Computed values

1. ZnGeAs₂ (R3m): PET-OMAD-S (machine-learned potential) enthalpy of formation -0.08 eV per atom [experiment: ZnGeAs2 (I-42d): formation enthalpy -73.2 kJ/mol]